Simulation summary

YCu4P2 (space group P42/mnm), (001) surface, 7.5 Å film
functional: optB86b-vdW
density of states within about 0.2 eV of the Fermi level: 0.290 states/eV per atom

Sc₆C₂Bi₃(101) slab (space group #139), 8.7 Å slab
functional: DFT-LDA
density of states within about 0.2 eV of the Fermi level: 0.601 states/eV per atom

Sc₃Cu₃SiGe₂(101̄0) slab (space group #189), 22.2 Å slab
functional: hybrid DFT (HSE06)
density of states within about 0.2 eV of the Fermi level: 0.133 states/eV per atom

Ir₅RhAl₆(010) slab (space group #65), 19.0 Å slab
functional: r²SCAN+SOC
density of states within about 0.2 eV of the Fermi level: 0.241 states/eV per atom

Ir₅Rh₄(001) slab (space group #71), 11.4 Å slab
functional: hybrid DFT (HSE06)
density of states within about 0.2 eV of the Fermi level: 0.891 states/eV per atom

TiNiCuAl, (110)-cut slab, thickness ≈ 8 Å, Pt substituted for the outermost Al
functional: DFT (PBEsol)
density of states within about 0.2 eV of the Fermi level: 0.866 states/eV per atom

Pt
functional: HSE12s
density of states within about 0.2 eV of the Fermi level: 1.435 states/eV per atom
mean Fermi velocity: 4.928 10⁵ m/s

TaRhCoZn (space group F-43m), (110) surface, 4.2 Å film
functional: DFT-LDA
density of states within about 0.2 eV of the Fermi level: 0.557 states/eV per atom
largest spin moment on one atom: 0.001 μB